DFT results

optB88-vdW gives InLiH2F2 in R3m (on the lattice of YLiH2F2) a calculated band gap of 2.1 eV. DFT (PBEsol) predicts that In2Al3NSb4 in R3m has a calculated band gap of 0.0 eV. r2SCAN meta-GGA gives In7AlN8 in Pm (+1% biaxial strain in the (001) plane) a calculated band gap of 0.4 eV. r2SCAN meta-GGA predicts that SnSi3Ge4 in Cm (-1.5% biaxial strain in the (100) plane) (remark: doubtful: the gap is so narrow that the bands may be crossed or inverted) has a calculated band gap of 0.0 eV. DFT-LDA predicts that sulfur in P3221 (at 4.5 GPa) has a calculated band gap of 0.7 eV. As measured, S (Fddd) at ambient pressure has a band gap of 2.65 eV (298 K). HSE06 hybrid DFT predicts that Sc2O2Se in I4/mmm has a calculated band gap of 1.9 eV. optB88-vdW predicts that NbMoS4 in P-3m1 has a calculated band gap of 0.0 eV. PBEsol0 gives InGaAlP3 in P3m1 a calculated band gap of 2.5 eV. PBE0@PBE gives H2TeO4 in P212121 (-1.5% biaxial strain in the (001) plane) a calculated band gap of 4.3 eV. GW (G0W0 from PBE) gives zinc-blende hafnium carbide (remark: doubtful: the step to a band edge, which was taken from another method's bands, may not hold here) a calculated band gap of 0.5 eV. rev-vdW-DF2 predicts that zinc-blende titanium carbide (on the lattice of TaC) has a calculated band gap of 0.5 eV. DFT (PBE) gives TiSi3O8 in Cmmm a calculated band gap of 1.8 eV. PBE0 predicts that BePbSSe in R3m has a calculated band gap of 2.2 eV. r2SCAN meta-GGA gives silver sulfide in Cmcm (-1.5% biaxial strain in the (001) plane) a calculated band gap of 1.7 eV. In the lab, unstrained Ag2S (P21/c) shows a band gap of 1.14 eV. rev-vdW-DF2 predicts that InScN2 in P3m1 (-2% uniaxial strain along [1-100]) has a calculated band gap of 1.3 eV. rSCAN predicts that Zr6NbN7 in R-3m has a calculated band gap of 0.0 eV.